We ran DFT-HSE06 on substitutional indium (In_Hf) near the interface in an amorphous HfO₂-on-InGaZn₄O₇ stack, both layers amorphous (d = 6.0 Å from interface 2 into a-HfO₂, local coordination 6 × O) (remark: one site in one model; involves a charge at which the stack's own anions bond to each other; this method missed its lab check) and found that its defect level (+1/-1) above EV of a-InGaZn₄O₇ is 1.67 eV, its depth of the (+1/-1) defect level below the conduction band edge of amorphous InGaZn₄O₇ is 0.80 eV, its defect level (+1/-1) above EV of a-HfO₂ is 1.52 eV and its depth of the (+1/-1) defect level below the conduction band edge of amorphous HfO₂ is 4.03 eV. When substitutional nitrogen (N_O) near the interface in an amorphous Al₂O₃-on-InGaZn₄O₇ stack, both layers amorphous (z = 0.3 Å into a-Al₂O₃ (z = 0 at interface 1), bonding neighbors: 1 Al, 1 Ga, 2 Zn) is calculated with HISS (remark: one site in one model; a metastable level in HSE06; includes a wider rearrangement of the stack; not converged with the cell's size; the same calculation in HSE06 missed its lab check), the defect level (+4/+3) above EV of a-InGaZn₄O₇ is 1.96 eV, the defect level (+3/+2) above EV of a-InGaZn₄O₇ is 1.15 eV and the defect level (+1/0) above EV of a-InGaZn₄O₇ is 1.56 eV.